Simulation summary

B3LYP run on orthorhombic ordered Mg0.5Cd0.5Te (Pmc2_1) finished: theoretical E_g = 2.69 eV
MS-B86bl run on tetragonal NiRhCa2Ge2 (P-4m2) (remark: doubtful: it relaxed to a cell whose proportions differ from the given one's by over 8%) finished: theoretical E_g = 0.00 eV